First-principles data

Q: What does MACE-MPA-0 (machine-learned potential) give for LaInOSe2 [P4/nmm]?
A: The min. optical phonon freq. at Γ (imag. as negative) is -32.23 cm^-1.